We ran PBEsol+SOC on NpB2 [P6/mmm, no. 191] and found that its net moment is 0.00 μB/atom. In experiments on NpB2 (P6/mmm), the saturation moment per atom is 0.1 μB (AlB2 type, approximate, magnetization). We ran r2SCAN on FePt2Zn [Pmmm, no. 47] (ferromagnetic alignment) and found that its net moment is 0.95 μB/atom.